Simulation summary

compound; system; functional; remark; result
monoclinic (P21/c) HfO2:Si, 6.25% cation substitution, dopants in successive adjacent cation planes perpendicular to the polar phase's c direction; no applied stress or strain, modeled with a Hf30Si2O64 cell; r²SCAN+rVV10; -; "average Born effective charge of Si 4.25 e; average Born effective charge of Hf 5.10 e; average Born effective charge of O -2.52 e"
SiO2/4H-SiC(11-20); "interstitial C (charge -2; 6.5 Å into the 4H-SiC from the interface; nearest its centre are C at 0.0 Å, C at 1.5 Å and Si at 1.7 Å) in a stack"; PBEsol on HSE06 geometries; "atoms' shifts narrowly missed their lab check; one small model of the interface"; "initial-state C 1s binding energy shift due to the defect, for a single atom 1.5 Å from the defect centre -1.58 eV; initial-state Si 2p binding energy shift due to the defect, for a single atom 1.7 Å from the defect centre -1.85 eV; initial-state Si 2p binding energy shift due to the defect, for a single atom 1.9 Å from the defect centre -0.99 eV; initial-state Si 2p binding energy shift due to the defect, for a single atom 2.1 Å from the defect centre -0.95 eV; initial-state Si 2p binding energy shift due to the defect, for a single atom 2.2 Å from the defect centre -0.94 eV; initial-state C 1s binding energy shift due to the defect, for a single atom 2.4 Å from the defect centre -1.37 eV"
RuH2(PF3)2 adsorbed on the Ru (0001) facet; -; optB88-vdW//rev-vdW-DF2; "the same calculation in rev-vdW-DF2 missed its lab check; a ligand is bound by another atom than usual"; E_form using solid Ru and HF, PH3 and H2 gases as references -5.84 eV
amorphous indium-zinc oxide (2:1 In:Zn); "In atom (neighbours O at 2.10, 2.11, 2.21, 2.25 and 2.35 Å; nearest metal Zn at 3.09 Å; 2.03 Å from the defect) at an O vacancy holding one H (charge 0; as H on metal; the missing O was bonded to 3 In; nearest metals In at 2.0 Å, In at 2.0 Å, In at 2.7 Å, In at 3.4 Å and In at 3.5 Å)"; r2SCAN; "not checked against measurements; a learned potential made the glass; it may ionize in a larger cell; this method's Ga and In couplings were 30 to 70% too small in two measured radicals; the isotropic part lacks core polarization; this form is never the stable one in HSE06"; "A_iso(¹¹⁵In) 708 MHz; principal hyperfine parameter Aii of ¹¹⁵In (smallest in magnitude) 678 MHz; principal hyperfine parameter Aii of ¹¹⁵In (second largest in magnitude) 682 MHz; ¹¹⁵In hyperfine coupling tensor principal component (largest in magnitude) 762 MHz"
monoclinic ZrO2; defect pair of an oxygen vacancy and a hydrogen interstitial, charge +1, at a 3-fold site of O, C1 symmetry, local vibrational mode: the 2nd highest of 2; PBEsol at r²SCAN's lattice; the H fills the vacancy; wave number within the harmonic approximation 1055 cm⁻¹
amorphous In-Ga-Zn oxide (In:Ga:Zn = 4:2:3); "O atom (bonded to 1 In, 1 Ga and 2 Zn; 2.94 Å from the defect) at an O vacancy holding one H (charge +1; as H on metal; the missing O was bonded to 3 In; nearest metals In at 2.0 Å, In at 2.2 Å, In at 2.2 Å, Ga at 3.0 Å and Zn at 3.1 Å)"; LAK on r²SCAN geometries; "such values missed their lab check; a learned potential made the glass"; nuclear quadrupole coupling constant C_Q of ¹⁷O 2.98 MHz
amorphous indium-gallium oxide (1:1 In:Ga); "Ga atom (with a share of the trapped electrons; neighbours O at 1.87, 1.88 and 2.03 Å; nearest metal In at 2.68 Å; 3.89 Å from the defect) at interstitial H (charge -1; as a hydroxyl; nearest metals Ga at 2.4 Å, Ga at 2.5 Å, Ga at 2.5 Å, Ga at 2.8 Å and In at 2.9 Å)"; r²SCAN ΔSCF; "not checked against measurements; a learned potential made the glass; it may ionize in a larger cell; metals trap two of the electrons, and in HSE06 such forms are almost never as stable as charge +1; includes a lasting rearrangement of the glass; without the cell's charged background, about 0.2 eV higher per unit of positive charge"; Ga 2p binding energy relative to the average for gallium in the defect-free film -1.21 eV
amorphous HfO2 with 6.7 OH groups/nm²; "C atom (bonded to 3 F and C; C-F 1.33 to 1.38 Å, C-C 1.51 Å) of intact adsorbed hexafluoroacetylacetone (enol), adsorbate coverage of 0.84 per nm²"; HSE06 ΔSCF on r²SCAN+rVV10 geometries; "not checked against measurements; one small patch, and a learned potential made the glass; at best metastable, as a reacted form is lower; a bond of the surface opens; less sure, as electrons probably drifted into a level that the hole pulls down"; C 1s XPS chemical shift vs. gas-phase Hhfac (reference C bound to 3 F and C, heavy-neighbor distances 1.32, 1.34, 1.35 and 1.54 Å) -1.21 eV
the gas-phase dissociation HfCl3(OMe)⁻ → HfCl3 + OCH3⁻; -; ωB97M-V//ωB97X-D3(BJ); not checked against measurements; energy of dissociation at 0 K 4.50 eV
V_N near the Si3N4/Al0.25Ga0.75N interface on the polar faces of Al0.25Ga0.75N; a-Si3N4/Al0.25Ga0.75N(000-1) N-face, interface 2, 2.3 Å into the a-Si3N4, site bonded to 3 Si; HSE06; "one site in one model; one charge is only metastable; the defect moves or rebonds away from this site; not converged with the cell's size; this method missed its lab check"; "defect level (-1/-3) above EV of a-Si3N4 4.20 eV; E_CBM(a-Si3N4) − ε(-1/-3) 0.24 eV"
a-InGaZnO (In:Ga:Zn = 2:1:2); In atom (bonded to 5 O at 2.09 to 2.15 Å), defect-free, melt-quenched sample 4; HSE06 on r²SCAN geometries; "such values missed their lab check, which had only other elements; a learned potential made the glass"; ¹¹⁵In quadrupolar coupling constant C_Q 202 MHz
the gas-phase dissociative electron attachment e⁻ + RuCpMe → RuCp⁻ + CH3; -; r²SCAN-D4//ωB97X-D3(BJ); "not checked against measurements; a ground state's spin is unsure"; thermodynamic energy threshold E_thr at 0 K 2.21 eV